DFT results

[transition-state theory on r2SCAN+rVV10 (no better than guessing on published processes)] bare Mo(110) surface relative to amorphous SiO2 with 4.1 OH nm⁻², initial uptake of bis(tert-butylimido)bis(dimethylamido)molybdenum after the inhibitor butylphosphonic acid (100 Pa; a layer with a one-molecule gap in each cell wherever it stays), gas-phase precursor at a pressure of 10 Pa (remark: this method missed its lab check on sticking probabilities; first steps on ideal surfaces, not a film's selectivity; one patch of a glass that a learned potential made; the slab has a lower form; this approach missed its lab check on selectivity; uptake on Mo(110) may be too low; uptake on SiO2 is rough): log10 of the uptake rate ratio of Mo(110) to SiO2 at 150 °C = -50.7, log10 of the uptake rate ratio of Mo(110) to SiO2 at 250 °C = -40.7, log10 of the uptake rate ratio of Mo(110) to SiO2 at 350 °C = -33.9